Crystal & Symmetry & Case & Method & Remark & Result \\
\hline
HfZr2Ga & Fm-3m & - & DFT (PBE) & - & unit cell dimension a 6.901 Å; mass density 8.704 g cm⁻³; mean NN distance 2.988 Å \\
monoclinic SbTaCl₈ & P2/m & - & PBE+D3(BJ) & doubtful & harmonic mean of the directional hole effective masses 1.045 m₀ \\
hexagonal Al₄N₃P & P-6m2 & - & r2SCAN+D3(BJ) & - & harmonic mean of the directional hole effective masses 1.677 m₀ \\
cubic Pt & Im-3m & - & WC & - & average v_F 6.600 10⁵ m/s \\
Sc2InGaO6 & R3 & -1.5% biaxial strain in the (0001) plane & DFT (PBEsol) & - & average volume per atom 11.2 Å³ per atom \\
In₄TeSeS₂ & - & two-dimensional crystal & PBEsol+D3(BJ) & doubtful & electron affinity (EA) 4.34 eV \\
PdNiGeSi & P21/m & +1.5% biaxial strain in the (001) plane & CHGNet 0.3.0 (machine-learned potential) & - & average volume per atom 14.5 Å³ per atom \\
Cd2SSe & R-3m & - & DFT (r2SCAN) & - & mass density 6.419 g cm⁻³; mean NN distance 2.774 Å; unit cell dimension a 3.946 Å; c 19.33 Å; mean distance d_avg of the 6 nearest atoms from the Cd site 2.791 Å \\
orthorhombic Hf₃NbO₈ & Amm2 & -2% uniaxial strain along [010] & DFT (PBEsol) & - & longest Hf–neighbour distance in the first coordination sphere 2.354 Å; average transverse strain 0.703 % \\
SiGe & P3m1 & - & Tersoff (force field) & - & average volume per atom 21.3 Å³ per atom \\
tetragonal SnS₂ & I-42d & +2.4% shear strain between [001] and [110] & DFT (LDA) & - & CBM effective mass 0.21 m₀ \\
RuIrO4 & Cmmm & -2.25% biaxial strain in the (100) plane & DFT (LDA) & - & electronic DOS in a window of about ±0.2 eV centered on the Fermi energy 0.471 states/eV per atom \\